{"formula": "BaCu2Se2 (barium copper selenide)", "sg": "I4/mmm", "xc": "DFT-r2SCAN", "formation energy [eV/atom]": -1.02}
{"formula": "Cu5TaO6 (copper tantalum oxide)", "sg": "P-1", "xc": "r2SCAN+U", "formation energy [eV/atom]": -1.37}
{"formula": "intermetallic PtZn3", "sg": "Pm-3m", "xc": "DFT-r2SCAN", "formation energy [eV/atom]": -0.40}
{"formula": "ScTiSbO6", "sg": "P312", "xc": "DFT-r2SCAN", "formation energy [eV/atom]": -2.75}